orthorhombic Ca3LaNP2 in Immm by HSEsol -> calculated energy gap 1.37 eV
cubic MnCo in Pm-3m, +4.5% strain along [001], no Poisson relaxation by GGA-PBEsol -> calculated energy gap 0.00 eV
LiCu3 in Pm-3m by r²SCAN -> calculated energy gap 0.00 eV
tetragonal Ti2Co4IrPt in P4/mmm by r²SCAN+rVV10 -> calculated energy gap 0.00 eV
C4H6 in C2/m, -2.25% biaxial strain in the (001) plane, other dimensions held by HISS -> calculated energy gap 6.64 eV
orthorhombic PtCuF4 in Immm, +3% strain along [100], no Poisson relaxation by r²SCAN+D3(BJ) -> calculated energy gap 0.00 eV
TiAgGa in P63/mmc, +1.5% biaxial strain in the (0001) plane, other dimensions held by PBEsol+DMFT -> calculated energy gap 0.00 eV
monoclinic Ca2BiNbO6 in C2/m by LDA -> calculated energy gap 1.83 eV